crystal & case & theory & isotropic hyperfine parameter a for ¹¹B [MHz] & axial part b of the boron-11 hyperfine tensor (where A∥ = a + 2b) [MHz] & ¹¹B quadrupolar coupling constant C_Q [MHz] & spin density integrated over the atom's Voronoi cell [electrons] \\
\hline
cubic BN & C(B)-O(N) pair, charge -1, spin 1/2, about Cs symmetry, nucleus: B with 4 N at 1.55 to 1.61 Å, 2.6 Å from the atom with the most spin, mean of 2 alike & PBEsol on HSE06 geometries & 19.2 & 2.13 & 0.41 & 0.018 \\